gaseous GeCl2Br2, name: dibromodichlorogermane by r2SCAN-D4//ωB97X-D3(BJ) (remark: not checked against measurements) → adiabatic ionization energy 10.30 eV, vertical electron affinity 1.16 eV, adiabatic electron affinity 2.33 eV, anion vertical detachment energy 3.52 eV